gaseous PdH⁺, singlet, cation of: palladium monohydride
functional: ωB97X-D3(BJ)
distance between Pd and H: 1.458 Å

a-In-Ga-O (cation ratio In:Ga = 1:5), Ga atom (neighbours O at 1.87, 1.92, 1.98 and 2.00 Å; H at 1.68 Å; nearest metal Ga at 2.95 Å; 1.68 Å from the defect) at an O vacancy holding two H (charge 0; as two H on metals; the missing O was bonded to 1 In and 3 Ga; nearest metals Ga at 2.1 Å, Ga at 2.1 Å, In at 2.3 Å, Ga at 2.8 Å and In at 3.5 Å)
functional: LAK on r²SCAN geometries
remark: such values missed their lab check; a learned potential made the glass
NQCC C_Q for Ga-71: 13.6 MHz
electric-field-gradient (EFG) asymmetry η: 0.44

an isolated pair of neutral Re and Pt atoms, lowest electronic state found, spin-unrestricted
functional: scalar-relativistic r²SCAN
⟨S^2⟩ at 1 Å separation: 8.76
⟨S^2⟩ at 1.1 Å separation: 8.76
⟨S^2⟩ at 1.2 Å separation: 3.76
⟨S^2⟩ at 1.3 Å separation: 3.76
⟨S^2⟩ at 1.4 Å separation: 0.76
⟨S^2⟩ at 1.5 Å separation: 0.77

amorphous phase of In-Ga-Zn-O with 5:1:6 cation stoichiometry, O atom (bonded to 4 In; 2.82 Å from the defect) at an O vacancy (charge +2; the missing O was bonded to 2 In and 1 Zn; nearest metals Zn at 2.1 Å, In at 2.4 Å, In at 2.4 Å, Zn at 3.0 Å and In at 3.3 Å)
functional: r2SCAN
remark: such values missed their lab check; a learned potential made the glass; includes a lasting rearrangement of the glass
nuclear quadrupole coupling constant C_Q of ¹⁷O: 1.03 MHz
electric-field-gradient (EFG) asymmetry η: 0.89